r²SCAN+rVV10 gives the Cs$_2$PdAu$_2$(010) surface (Cmce) (slab: large) an E$_{ads}$ of OH (this calculation's functional) of -0.97 eV.